low-density a-InGaZnO₄ model with ρ = 5.24 g·cm⁻³, O atom (bonded to 1 In, 1 Ga and 1 Zn at 1.82 to 2.09 Å), pristine structure from quench run 7 by r2SCAN with semicore states (remark: such values missed their lab check; a learned potential made the glass) => ¹⁷O QCC (C_Q) 4.09 MHz
amorphous In-Zn mixed oxide with a molar In-to-Zn ratio of 1:2, O atom (bonded to 1 In and 3 Zn at 1.92 to 2.18 Å), pristine structure from quench run 1 by LAK on r2SCAN geometries (remark: such values missed their lab check; a learned potential made the glass) => ¹⁷O QCC (C_Q) -2.57 MHz
In-Ga-Zn oxide (amorphous, 4:2:3 metal atomic ratio), O atom (neighbours Zn at 2.00 Å (which has 4 O), In at 2.09 Å (5 O), In at 2.20 Å (5 O), In at 2.45 Å (6 O); 2.23 Å from the defect) at an O vacancy (charge +2; the missing O was bonded to 2 In, 1 Ga and 1 Zn; nearest metals Zn at 2.0 Å, In at 2.3 Å, In at 2.4 Å, Ga at 2.5 Å and Ga at 2.7 Å) by r²SCAN (remark: such values missed their lab check; a learned potential made the glass) => ¹⁷O QCC (C_Q) 2.98 MHz, quadrupolar asymmetry parameter η_Q 0.55
amorphous In-Ga-Zn oxide (In:Ga:Zn = 1:2:1), O atom (bonded to 3 In and 1 Zn at 2.02 to 2.19 Å), defect-free, quenched sample 4 by HSE06 on r2SCAN geometries (remark: such values missed their lab check; a learned potential made the glass) => ¹⁷O QCC (C_Q) -2.21 MHz
In-Ga-Zn oxide (amorphous, 2:1:2 metal atomic ratio), O atom (bonded to 1 In, 1 Ga and 2 Zn; 3.67 Å from the defect) at interstitial H (charge +1; as a hydroxyl; nearest metals Zn at 2.4 Å, Zn at 2.5 Å, In at 2.8 Å, Ga at 3.0 Å and In at 3.1 Å) by LAK on r2SCAN geometries (remark: such values missed their lab check; a learned potential made the glass) => ¹⁷O QCC (C_Q) 2.20 MHz
amorphous In-Ga-Zn oxide (In:Ga:Zn = 2:1:3), O atom (bonded to 2 In and 1 Zn; to 3 In and 1 Zn without the defect; 2.85 Å from the defect) at an O vacancy holding one H (charge +1; as H on metal; the missing O was bonded to 2 In and 2 Zn; nearest metals In at 1.9 Å, Zn at 1.9 Å, In at 2.4 Å, Zn at 2.4 Å and Zn at 3.7 Å) by LAK on r2SCAN geometries (remark: such values missed their lab check; a learned potential made the glass) => ¹⁷O QCC (C_Q) -4.33 MHz
amorphous In-Ga mixed oxide with a molar In-to-Ga ratio of 1:2, O atom (bonded to 1 In and 2 Ga; 1.92 Å from the defect) at interstitial H (charge -1; as a hydroxyl; nearest metals Ga at 2.5 Å, In at 2.6 Å, Ga at 2.6 Å, In at 2.8 Å and Ga at 2.9 Å) by HSE06 on r2SCAN geometries (remark: such values missed their lab check; a learned potential made the glass; metals trap two of the electrons, and in HSE06 such forms are almost never as stable as charge +1; includes a lasting rearrangement of the glass) => ¹⁷O QCC (C_Q) 4.73 MHz
glassy Ga₂O₃, O atom (bonded to 3 Ga at 1.79 to 1.90 Å), pristine structure from quench run 1 by r2SCAN with semicore states (remark: such values missed their lab check; a learned potential made the glass) => ¹⁷O QCC (C_Q) 5.31 MHz